{"compound": "orthorhombic Sr4AuZn3", "space_group": "Pmm2", "method": "r2SCAN", "bulk modulus B [GPa]": 29}
{"compound": "cubic ordered InSb0.125As0.875", "space_group": "F-43m", "method": "Boltzmann equation in r2SCAN", "remark": "without scattering by electrons", "highest-to-lowest directional ratio of lattice thermal conductivity κl at 300 K obtained by solving the BTE with r2SCAN force constants": 1.00, "κ_lat along the lowest-conductivity axis (T = 300 K, BTE, r²SCAN) [W m⁻¹ K⁻¹]": 16.50, "average lattice thermal conductivity at 300 K from the Boltzmann transport equation with r2SCAN [W m⁻¹ K⁻¹]": 16.50}
{"compound": "orthorhombic palladium disulfide", "method": "r2SCAN", "electron-phonon coupling strength calculated with r2SCAN at a hole concentration of 0.05 per atom": 0.125, "r2SCAN ωln for hole doping of 0.05 per atom [meV]": 7.9, "Tc (anisotropic, r2SCAN, 0.05 holes/atom) [K]": 0.0, "superconducting critical temperature Tc at a hole concentration of 0.05 per atom in r2SCAN [K]": 0.0}
{"compound": "orthorhombic KPd2Pb", "space_group": "Pmmn", "method": "r2SCAN", "current spin polarisation (positive for majority spin) [%]": 0.00, "lowest plasma frequency ωp along any direction [eV]": 1.25, "largest principal plasma frequency [eV]": 6.12, "resistivity–mean free path product [10⁻¹⁶ Ω m²]": 20.6, "best-axis resistivity scaling figure of merit ρ0 × λ [10⁻¹⁶ Ω m²]": 10.4, "resistivity × electron MFP, worst axis [10⁻¹⁶ Ω m²]": 141.6}